When the removal of one surface atom as SiBr(g) on mixed H/Br-terminated Si(110), made from the one-H-per-top-Si-atom surface by replacing 0.8 H per nm² with Br (1.25 nm² slab cell) is calculated with rev-vdW-DF2//r2SCAN+rVV10 (remark: not checked against measurements; an upper bound), the E_rem, lowest value among the sites found, any ligands sourced from the surface is 5.23 eV.

When the removal of one surface atom as AlBr3(g) on initially unpassivated aluminum (110) surface with bromine adsorbed to an areal density of 6.7 atoms/nm² (0.90 nm² slab cell) is calculated with rev-vdW-DF2//r2SCAN+rVV10 (remark: not checked against measurements; an upper bound), the E_rem, lowest value among the sites found, any ligands sourced from the surface is 1.72 eV.

When the removal of one surface atom as GeBr4(g) on initially bare Si0.5Ge0.5(100), with buckled dimers (p(2×2)), after adsorbing 3.3 Br per nm² (1.23 nm² slab cell) is calculated with RPBE//r2SCAN+rVV10 (remark: not checked against measurements; an upper bound; one random arrangement of the alloy), the E_rem, lowest value among the sites found, any ligands sourced from the surface is 4.94 eV.

We ran r2SCAN+rVV10 on the removal of one surface atom as CuO(g) on initially unpassivated copper (110) surface with oxygen adsorbed to an areal density of 16.7 atoms/nm² (0.72 nm² slab cell) (remark: not checked against measurements; a rebuilt layer, which a real surface needn't reach; an upper bound; r2SCAN+rVV10's magnetism here may be an artefact) and found that its E_rem, lowest value among the sites found, any ligands sourced from the surface is 5.69 eV.

When the removal of one surface atom as InCl3(g) on HCl-adsorbed InP(110) (surface density 4.1 HCl nm⁻², no preadsorbed species) (1.47 nm² slab cell) is calculated with RPBE//r2SCAN+rVV10 (remark: not checked against measurements; an upper bound), the E_rem, lowest value among the sites found, any ligands sourced from the surface is 2.53 eV.

We ran HSE06//r2SCAN+rVV10 on the removal of one surface atom as AlF3(g) on initially clean α-Al2O3(0001) surface with 7.3 O atoms per nm² each replaced by 2 F (1.37 nm² slab cell) (remark: not checked against measurements; a rebuilt layer, which a real surface needn't reach; an upper bound) and found that its E_rem, lowest value among the sites found, any ligands sourced from the surface is 2.94 eV.

When the removal of one surface atom as H2O(g) on initially clean (10-10) facet of wurtzite-phase ZnO with HCl adsorbed to an areal density of 4.5 × 10¹⁴ cm⁻² (1.34 nm² slab cell) is calculated with rev-vdW-DF2//r2SCAN+rVV10 (remark: not checked against measurements; an upper bound), the E_rem, lowest value among the sites found, any ligands sourced from the surface is 1.92 eV.

We ran RPBE//r2SCAN+rVV10 on the removal of one surface atom as Au(g) on initially unpassivated gold (100) surface with bromine adsorbed to an areal density of 3.0 atoms/nm² (1.34 nm² slab cell) (remark: not checked against measurements; an upper bound) and found that its E_rem, lowest value among the sites found, any ligands sourced from the surface is 2.52 eV.

We ran RPBE//r2SCAN+rVV10 on the removal of one surface atom as HfCl4(g) on monoclinic HfO2(001) surface, aminated to give 3.8 bridging NH2 and 3.8 bridging OH per nm², onto which 5.7 HCl per nm² have been adsorbed (1.05 nm² slab cell) (remark: not checked against measurements; a rebuilt layer, which a real surface needn't reach; an upper bound; the starting surface has a lower form) and found that its E_rem, lowest value among the sites found, any ligands sourced from the surface is 0.75 eV.

We ran HSE06//r2SCAN+rVV10 on the removal of one surface atom as SiF(g) on OH/4H-SiC(0001) (one adsorbate on each top Si) after OH → F substitution at 6.1 nm⁻² (0.98 nm² slab cell) (remark: not checked against measurements; an upper bound; on the hexagonally stacked one of this polytype's two terraces; the starting surface has a lower form) and found that its E_rem, lowest value among the sites found, any ligands sourced from the surface is 9.51 eV.

When the removal of one surface atom as NH3(g) on AlN(10-10), with one OH on each top Al and one H on each top N, after adsorbing 2.2 HCl per nm² (0.93 nm² cell) is calculated with RPBE//r2SCAN+rVV10 (remark: not checked against measurements; a rebuilt layer, which a real surface needn't reach; an upper bound; the starting surface has a lower form), the E_rem, lowest value among the sites found, any ligands sourced from the surface is 1.19 eV.

We ran HSE06//r2SCAN+rVV10 on the removal of one surface atom as GeH(g) on Ge(111), with one H on each top Ge atom (1.25 nm² cell) (remark: not checked against measurements; an upper bound) and found that its E_rem, lowest value among the sites found, any ligands sourced from the surface is 5.51 eV.